We ran HSE06 + spin-orbit coupling on electrons in Mg3Hg2Se5 (I-4m2) and found that its Seebeck coefficient at 300 K (doping 1e+18 per cm³) is -260 μV/K, its Seebeck coefficient at 300 K (doping 1e+19 per cm³) is -99 μV/K and its Seebeck coefficient at 300 K (doping 1e+20 per cm³) is -26 μV/K.